r2SCAN gives BiHfNbO6 (space group P42nm) a hole effective mass mh* in the (001) plane of 1.0 m₀ and a hole effective mass along c of 1.7 m₀.
r2SCAN+rVV10 predicts that monoclinic Na3TmBi2Se6 (space group C2/m, #12) has a hole effective mass at 4 degrees from the crystallographic a direction of 0.28 m₀, a mh* along b of 0.81 m₀ and a hole effective mass at 4° from the normal to the ab plane of 1.5 m₀.
r2SCAN predicts that CsTmP4O12·6H2O (space group C2/c) has a hole effective mass along c of 4.1 m₀, a mh* along b of 32 m₀ and a mh* normal to the bc plane of 43 m₀.
r2SCAN gives rhombohedral CaSc2HfO6 (space group R3, #146) a hole effective mass mh* in the (001) plane of 3.1 m₀ and a hole effective mass along c of 4.5 m₀.
r2SCAN predicts that GdRuO3 perovskite has a mh* along a of 1.5 m₀, a hole effective mass along c of 2.0 m₀ and a mh* along b of 22 m₀.
r2SCAN predicts that rhombohedral Na3(CO3)Cl (space group R-3c, #167) has a hole effective mass mh* in the (001) plane of 7.6 m₀ and a hole effective mass along c of 14 m₀.
r2SCAN+U gives FeAsO4 (space group Pmn21) a mh* along a of 1.2 m₀, a mh* along b of 6.6 m₀ and a hole effective mass along c of 9.8 m₀.
r2SCAN+rVV10 predicts that monoclinic Tl3Sr2PaS6 (space group C2/m, #12) has a hole effective mass at 8° from the normal to the ab plane of 0.41 m₀, a hole effective mass at 8 degrees from the crystallographic a direction of 1.0 m₀ and a mh* along b of 1.1 m₀.
r2SCAN predicts that CuAl2Cr3S8 (space group R3m) has a hole effective mass mh* in the (001) plane of 1.6 m₀ and a hole effective mass along c of 2.9 m₀.
r2SCAN+rVV10 predicts that tetragonal FrLiS (space group P4/nmm, #129) has a hole effective mass mh* in the (001) plane of 1.1 m₀.
r2SCAN predicts that tetragonal gallium orthoniobate (space group I41md, #109) has a hole effective mass mh* in the (001) plane of 1.8 m₀ and a hole effective mass along c of 2.2 m₀.
r2SCAN+U predicts that Li2AlVO4 (space group P-1) has a hole effective mass along a direction 2° from [011] of 5.5 m₀ and a hole effective mass along a direction 6° from [11−1] of 29 m₀.
r2SCAN predicts that monoclinic LaFeN3 (space group C2/m, #12) has a hole effective mass at 2° from the normal to the ab plane of 0.59 m₀, a hole effective mass at 2 degrees from the crystallographic a direction of 6.0 m₀ and a mh* along b of 19 m₀.
r2SCAN+U gives orthorhombic MgNi2O3 (space group Immm, #71) a mh* along b of 0.96 m₀, a mh* along a of 2.7 m₀ and a hole effective mass along c of 3.9 m₀.
r2SCAN+rVV10 predicts that triclinic C5H9NS2 (space group P-1, #2) has a hole effective mass along a direction 14° from [1−10] of 3.4 m₀, a hole effective mass at 14° from the normal to the ab plane of 6.9 m₀ and a hole effective mass along a direction 15° from [110] of 13 m₀.
r2SCAN predicts that orthorhombic RhPTe (space group Pbca, #61) has a mh* along b of 0.28 m₀, a hole effective mass along c of 0.67 m₀ and a mh* along a of 0.89 m₀.
r2SCAN+rVV10 gives triclinic SbSeS5 (space group P1, #1) a hole effective mass mh* at 13° from the b* axis of 1.5 m₀, a hole effective mass at 8 degrees from the crystallographic a direction of 4.3 m₀ and a hole effective mass at 17 degrees from the crystallographic c direction of 9.1 m₀.
r2SCAN gives Rb2NaAl2(PO4)3 (space group P21/c) a mh* along a of 2.3 m₀.
r2SCAN predicts that trigonal PbPdNpO6 (space group P-31c, #163) has a hole effective mass mh* in the (001) plane of 13 m₀ and a hole effective mass along c of 3.8 m₀.
r2SCAN gives hexagonal YHPo (space group P-6m2, #187) a hole effective mass mh* in the (001) plane of 0.21 m₀ and a hole effective mass along c of 1.1 m₀.
r2SCAN+U predicts that tetragonal TaMoO4 (space group I41md, #109) has a hole effective mass mh* in the (001) plane of 1.8 m₀ and a hole effective mass along c of 0.91 m₀.
r2SCAN predicts that CoInTiSe3 (space group P21/m) has a hole effective mass at 3 degrees from the direction perpendicular to the bc plane of 1.4 m₀, a hole effective mass at 3 degrees from the crystallographic c direction of 3.9 m₀ and a mh* along b of 5.3 m₀.
r2SCAN+rVV10 predicts that monoclinic C2H8BrN (space group C2/c, #15) has a hole effective mass along a direction 15° from [101] of 1.6 m₀, a hole effective mass along a direction 17° from [10−1] of 3.7 m₀ and a mh* along b of 8.6 m₀.
r2SCAN predicts that orthorhombic TlSrInF6 (space group Imma, #74) has a mh* along a of 2.3 m₀, a hole effective mass along c of 6.4 m₀ and a mh* along b of 10 m₀.
r2SCAN+rVV10 gives monoclinic C13H9BrOS (space group P21, #4) a mh* along b of 1.8 m₀ and a mh* along a of 23 m₀.
r2SCAN+U predicts that tetragonal FrMoF4 (space group P4/mbm, #127) has a hole effective mass mh* in the (001) plane of 47 m₀ and a hole effective mass along c of 23 m₀.
r2SCAN+rVV10 gives BaAgBiTe3 (space group P21/m) a mh* along b of 0.33 m₀, a mh* along a of 4.5 m₀ and a mh* (⊥ ab plane) of 45 m₀.
r2SCAN+U gives MgMnO3 (space group Pnma) a mh* along b of 0.88 m₀, a hole effective mass along c of 4.3 m₀ and a mh* along a of 6.3 m₀.
r2SCAN+rVV10 predicts that monoclinic C14H10N4 (space group P21/c, #14) has a mh* along b of 5.4 m₀, a hole effective mass at 10° from the normal to the ab plane of 7.0 m₀ and a hole effective mass at 10 degrees from the crystallographic a direction of 14 m₀.
r2SCAN gives KNd2CuS4 (space group Cmcm) a mh* along a of 0.60 m₀, a hole effective mass along c of 1.8 m₀ and a mh* along b of 6.4 m₀.
r2SCAN gives monoclinic Ca5P8 (space group C2/m, #12) a mh* along a of 0.48 m₀, a mh* along b of 0.64 m₀ and a mh* (⊥ ab plane) of 3.0 m₀.
r2SCAN+rVV10 predicts that Sc(OH)2Cl (space group P21/m) has a hole effective mass at 9 degrees from the crystallographic a direction of 0.87 m₀, a hole effective mass at 9° from the normal to the ab plane of 3.0 m₀ and a mh* along b of 5.8 m₀.